crystal  case  functional  remark  result
interstitial N in the subsurface of Si-terminated ZrSi2(021)  axes c < a < b, the most weakly bound atom of an adsorbed layer of 9.8 N atoms/nm² (6 per cell), with the others left on the surface, most stable site 2.58 to 5.16 Å deep  rev-vdW-DF2  the layer reconstructs the surface, and other reconstructions may be lower  signed vertical distance of N above the clean slab's top atoms -3.30 angstrom; N–Si NN distance 1.85 angstrom; N–Zr NN distance 2.15 angstrom; shortest distance from this nitrogen atom to another nitrogen atom of the layer 3.94 angstrom; Bader charge on N -2.05 e
the transition state for diffusion of N into the Al/Rh-terminated RhAl(110) surface  the most weakly bound atom of an adsorbed layer of 5.3 N atoms/nm² (4 per cell), with the others left on the surface, between its most stable site up to 2.15 Å deep and that 2.15 to 4.3 Å deep  rev-vdW-DF2  -  signed vertical distance of N above the clean slab's top atoms -2.43 angstrom; N–Al NN distance 1.81 angstrom; N–Rh NN distance 2.04 angstrom; shortest distance from this nitrogen atom to another nitrogen atom of the layer 3.58 angstrom; Bader charge on N -1.57 e